1. ordered AlP$_{0.4}$As$_{0.2}$Sb$_{0.4}$ (R3m, no. 160): PET-OMat-S (machine-learned potential) bulk modulus 62 GPa
2. TaZnRhAl (F-43m, no. 216): PET-OMAD-S (machine-learned potential) bulk modulus 177 GPa